Computed values

At the HSE06+MBD-FI (on r2SCAN+rVV10's structures) level, tetragonal BiOCl [P4/nmm, no. 129] (scheme: MBD-FI, parts: layers) shows an exfoliation energy in HSE06+MBD-FI of 12.9 meV/Å². According to HSE06+MBD-FI, 3R-NbS2 [R3m, no. 160] (scheme: MBD-FI, parts: layers) has an exfoliation energy in HSE06+MBD-FI of 23.3 meV/Å².